Simulation summary

1. ScZr3Cu4 in P4/mmm, (110) surface, 6.8 Å film: r²SCAN+SOC vacuum work function 3.70 eV